1. Nb2Fe9Ni3P7 [P-6, no. 174], (12-31) surface: DFT-r2SCAN (remark: on the FeP2 side of (12−31), with the saddle 0.38 eV below the gas) r2SCAN H2O(g) dissociative chemisorption barrier 0.00 eV
2. Hf5N6 [P-3m1, no. 164], (0001) surface: DFT-r2SCAN (remark: on (0001), with the saddle 0.09 eV below the gas) r2SCAN H2O(g) dissociative chemisorption barrier 0.00 eV